Simulation summary

Within r²SCAN on r²SCAN+rVV10 geometries, an Al atom (in AlClHO; bonded to O and Cl, and to 3 O of the surface) of the adsorbed product of the step O-AlCl2* + H2O → O-AlCl(OH)* + HCl (earlier: AlCl3 monomer binds at O-H and loses Cl as HCl) on hydroxylated α-Al2O3(0001), with 15.3 bridging OH per nm² (coverage 0.73 per nm²) (remark: the product may have lower forms) is found to have a ground-state QTAIM charge of Al of 2.48 e, a q_Bader(Al) with the core hole (hole charge included) of 2.87 e and a ΔN_Bader of the adsorbate (core-hole state minus ground state, overestimates charge transfer) of 0.34.